IrBe3 in P63/mmc by r²SCAN => formation energy -0.45 eV/atom
Sn7Ge3O20 in Cmmm by r²SCAN => formation energy -1.81 eV/atom
Rh₂Al₅ in #72 by r²SCAN => formation energy -0.69 eV/atom
tetraindium triselenide (In₄Se₃) in #58 by r2SCAN+rVV10 => formation energy -0.55 eV/atom
CsV₄O₁₀ in #12 by r²SCAN => formation energy -2.55 eV/atom
CsGaSb₄Si₂Se₁₂ in #9 by r2SCAN+rVV10 => formation energy -0.52 eV/atom
PbBi7V8O32 in P1 by r²SCAN => formation energy -2.08 eV/atom
NbO-type molybdenum mononitride by r²SCAN => formation energy -0.44 eV/atom; vs expt.: MoN (phase not stated): formation enthalpy = -17 kcal/mol, or -0.369 eV/atom
TiCoPo in #216 by r²SCAN => formation energy -0.01 eV/atom
Zn3GaS4Cl in I-4 by r2SCAN+rVV10 => formation energy -1.00 eV/atom
Ca₃PbS₄ in #214 by r2SCAN+rVV10 => formation energy -2.02 eV/atom
Ba2AgBiTe in P63/mmc by r2SCAN+rVV10 => formation energy -1.32 eV/atom
EuY₇Si₇O₂₄(PO₄) in #1 by r²SCAN => formation energy -3.41 eV/atom
CaLaNi₄ in #216 by r²SCAN => formation energy -0.20 eV/atom
Ca₂CuO₂Br₂ in #128 by r2SCAN+U+rVV10 => formation energy -2.20 eV/atom
RbBa₄Nb₁₃O₂₂ in #107 by r²SCAN => formation energy -2.69 eV/atom
Zr in Cmcm by r²SCAN => formation energy 0.03 eV/atom
Mg₂Zn₉GaSe₁₂ in #6 by HSEsol => formation energy -0.88 eV/atom
La₆MgAl₃AsSe₁₃ in #143 by r²SCAN => formation energy -1.82 eV/atom
Ti₂GaAl₄Ge in #65 by PBEsol => formation energy -0.44 eV/atom
CsNaPdTe₂ in #44 by r2SCAN+rVV10 => formation energy -0.80 eV/atom
KYTe₂ in #166 by r2SCAN+rVV10 => formation energy -1.67 eV/atom
pentavanadium octasulfide (V₅S₈) in #12 by r²SCAN => formation energy -1.16 eV/atom
Ce₂Si₂S₇ in #2 by r²SCAN => formation energy -1.52 eV/atom